Simulation summary

[r2SCAN+rVV10] CsHf12Sb6P6Te3 (P31m): magnetic moment per atom = 0.00 μB/atom
[DFT (r2SCAN)] aluminum chromate (Pbcn): magnetic moment per atom = 0.00 μB/atom